Calculated properties

formula; symmetry; system; method; remark; result
PbZrS3; Pnma; -; r2SCAN shifted to the HSE06 gap; -; "refractive index along the a axis at 589 nm 3.19; n (E ∥ b, λ = 589 nm) 3.30; nc(589 nm) 3.11"
Mg1 Pd4 Sn3 Sr2; P4̄m2; 119Sn nuclear gamma resonance (NGR) spectrum; r²SCAN; -; average Mössbauer isomer shift (IS) referenced to CaSnO₃ or SnO₂ 1.79 mm/s
Bi1 O4 W1; Cmcm; -; r2SCAN+U; metallic, and in good metals electrons carry most of the heat; "Pugh's ratio B/G 2.12; speed of sound (longitudinal) 4.95 km s⁻¹; shear sound velocity 2.67 km s⁻¹; average elastic wave velocity vm 2.98 km s⁻¹; Debye temperature 370 K; minimum lattice thermal conductivity 1.0 W/(m K)"
Ba1 Ca1 Cu1 Ga1; R3m; -; r2SCAN+rVV10; -; "Bader volume averaged over Ba sites 39.9 Å³; Bader volume averaged over Ca sites 27.8 Å³; Bader volume averaged over Cu sites 25.5 Å³; Bader volume averaged over Ga sites 34.6 Å³"